Computed values

1. HfAl [Cmcm], 0.2 at.% excess Al: PBEsol + transition-state theory with r2SCAN vibrations (remark: the same calculation in r2SCAN missed its lab check on diffusion in compounds; a lower path may exist) activation energy for net-transport (not tracer) diffusion of Hf along the b axis at 300 °C 4.12 eV, log₁₀ of the b-axis Hf diffusivity for net mass transport (not the tracer diffusivity) in cm²/s at 100 °C -57.7, log₁₀ of the b-axis Hf diffusivity for net mass transport (not the tracer diffusivity) in cm²/s at 300 °C -38.5, log₁₀ of the b-axis Hf diffusivity for net mass transport (not the tracer diffusivity) in cm²/s at 400 °C -33.1
2. HfSi [Pnma], 0.2 at.% excess Si: RPBE + transition-state theory with r2SCAN vibrations (remark: the same calculation in r2SCAN missed its lab check on diffusion in compounds; a lower path may exist) local Arrhenius slope −kB ∂ln D/∂(1/T) at 300 °C for net-transport, non-tracer D of Hf along c 3.30 eV, log₁₀(Dc / cm² s⁻¹) for net Hf transport at 100 °C (non-tracer) -49.6, log₁₀(Dc / cm² s⁻¹) for net Hf transport at 300 °C (non-tracer) -34.1, log₁₀(Dc / cm² s⁻¹) for net Hf transport at 400 °C (non-tracer) -29.8
3. HfSi2 [Cmcm], 0.2 at.% excess Hf: RPBE + transition-state theory with r2SCAN vibrations (remark: the same calculation in r2SCAN missed its lab check on diffusion in compounds; a lower path may exist) -d ln D/d(1/kBT) at 300 °C, D being the net-transport (not tracer) diffusivity of Hf along a 2.61 eV, log10 of the mass-transport (non-tracer) diffusion coefficient of Hf along the a axis in cm²/s at 100 °C -41.8, log10 of the mass-transport (non-tracer) diffusion coefficient of Hf along the a axis in cm²/s at 300 °C -29.5, log10 of the mass-transport (non-tracer) diffusion coefficient of Hf along the a axis in cm²/s at 400 °C -26.1